DFT results

| Crystal | Symmetry | Case | Functional | Remark | Result | experiment |
|---|---|---|---|---|---|---|
| tetragonal Sn₄Be₈CuSi₃P₁₆ | No. 82 | - | r²SCAN | - | mass density 3.40 g/cm^3; decomposition energy ΔEd (compound minus competing phases) 80 meV/atom; cohesive energy per atom 3.89 eV atom⁻¹; electronic density of states at the Fermi level N(EF) 0.21 per eV per atom | - |
| Hf5Ge3 | P63/mcm | (11-22) surface | r²SCAN | - | specific surface energy 1.89 J m⁻² | - |
| CuCdSb | F-43m | - | r²SCAN | - | B0 78 GPa | - |
| monoclinic Zn₃P₂S₈ | No. 5 | - | an optimally tuned hybrid with spin-orbit coupling | - | calculated E_gap 2.84 eV | Zn3P2S8 (cubic): band gap = 3.3 eV |
| Ba2AgGa7 | P-4m2 | (111) surface | r²SCAN | - | work function 3.42 eV | - |
| K2Mg3SiP4 | C222 | - | r²SCAN+rVV10 | - | formation energy from the elements -0.68 eV atom⁻¹ | - |
| tetragonal Ti₇ZrBa₈O₂₄ | No. 107 | (114) face | r²SCAN | - | specific surface energy 1.24 J m⁻² | - |
| triclinic MoCu₇Lu₂₄O₄₈ | No. 1 | - | r²SCAN+U | the magnetic order is undecided | total magnetic moment per atom 0.01 μ_B/atom | - |
| orthorhombic Pb₂SiS₆ | No. 72 | - | r²SCAN+rVV10 | - | mass density 4.14 g/cm^3; decomposition energy ΔEd (compound minus competing phases) 337 meV/atom; cohesive energy per atom 3.52 eV atom⁻¹ | - |
| orthorhombic Ir₇Nb₅ | No. 25 | (101) face | r²SCAN | - | specific surface energy 2.57 J m⁻² | - |
| tetragonal Zn₅Te₄Se | No. 82 | - | HSE | - | calculated E_gap 2.27 eV | - |
| monoclinic ZnCa₅O₆ | No. 12 | - | derived from a search for surface states (r²SCAN) | may differ on a face or cut of like energy | semilocal Eg(surface)/Eg(bulk) 80 % | - |
| Ag2ZnSiSe4 | I-4 | - | r²SCAN+rVV10 | - | surface energy of the most stable (001) termination 0.495 J m⁻²; Φ_(001) (most stable termination) 5.83 eV | - |
| tetragonal CoLaSbO | No. 129 | - | r²SCAN | - | elastic shear modulus 41 GPa; Young's modulus 105 GPa | - |
| monoclinic Ti₂Rb₂O₅ | No. 12 | - | r²SCAN+U | - | formation energy from the elements -2.89 eV atom⁻¹ | - |
| Ti4ZnN2 | Cmcm | - | r²SCAN | - | Wulff shape elongation 1.08; Wulff shape flatness 1.07; surface area fraction of the dominant form on the equilibrium crystal shape 48 %; area-weighted mean surface energy from the Wulff construction 2.12 J m⁻²; energy of formation of a 5 nm nanocrystal -1.068 eV atom⁻¹; sphericity of the equilibrium crystal shape 0.91 | - |